compound  space group  case  functional  remark  result
BaBiO2Br  I4mm  -  DFT-HSE06  -  computed minimum direct band gap 3.595 eV
Fe9Ge  C2/m  at 10 GPa  DFT-PBEsol  without LO-TO splitting  highest-frequency Γ mode without LO–TO splitting 340 1/cm